compound	space group	system	theory	remark	result
PtCsF6(11-20) surface	R-3m, no. 166	8.0 Å slab	GGA-PBEsol	-	density of states within about 0.2 eV of the Fermi level 1.807 states/eV per atom
hexagonal WSi2	P6222	Nb substituting for Si, 1 in 18	HSE06 hybrid DFT	-	computed gap between filled and empty levels 0.000 eV
BaSn2Te3	P-1	(010) surface, 20.9 Å film	DFT-LDA	-	ionization energy 5.37 eV
IrZnF6	R-3, no. 148	Sb incorporated on the Ir sublattice (Sb_Ir), sublattice concentration 1/4	r2SCAN meta-GGA	doubtful	substitution energy -3.98 eV
BaO3	Aea2, no. 41	P incorporated on the O sublattice (P_O) (5-fold site), 16.7% P-doped	RS-DDH	-	computed widest gap near the Fermi level 2.545 eV; computed gap between filled and empty levels 2.545 eV; net spin moment of the cell 1 μB; largest spin moment on one atom 0.120 μB
Mo4Nb3Ta	Pmmm, no. 47	-	r2SCAN meta-GGA	-	lattice constant a 3.220 Å; lattice constant b 4.546 Å; lattice constant c 9.106 Å
BiSn3Rh4Sr2	P-4m2, no. 115	-	HSEsol	-	density of states within about 0.4 eV of the Fermi level 0.455 states/eV per atom
ZnNi8Si2(010) surface	Immm, no. 71	9.3 Å slab	rMS-RPBEl	-	computed band gap 0.00 eV
Pd5Se2(001) surface	C2/c, no. 15	8.2 Å slab	mBEEF	-	work function 4.96 eV
InSrP(100) surface	P4/nmm, no. 129	8.6 Å slab	PET-OMat-S (machine-learned potential)	-	surface energy 0.63 J/m2
Sn2RhNiLa	P4/nmm, no. 129	neutral vacant Rh site (Va_Rh), vs. pure elements, 30 atoms/cell	r2SCAN meta-GGA	-	formation energy 1.42 eV
CaPd4Zn2	I4/mmm	-	PET-OMAD-S (machine-learned potential)	-	bulk modulus 123 GPa
CN	Pnnm, no. 58	-	GW (G₀W₀@r2SCAN)	-	computed widest gap near the Fermi level 5.765 eV; computed gap between filled and empty levels 5.765 eV
Pt5Se8Te2	P-3m1, no. 164	neutral vacant Se site (Va_Se) (site 4 of 4), vs. pure elements, 45 atoms/cell	PET-OMAD-S (machine-learned potential)	doubtful: it includes the strain energy of another functional's geometry	formation energy 1.98 eV
γ-GaSe	-	Pt incorporated on the Ga sublattice (Pt_Ga) (site 1 of 2), sublattice concentration 1/14	r2SCAN+D3(BJ)	-	net spin moment of the cell 1 μB; largest spin moment on one atom 0.335 μB
HfTi5C3N3	P4mm	neutral N vacancy (site 2 of 3), 48-atom cell, from the pure elements	r2SCAN+SOC	-	formation energy 3.05 eV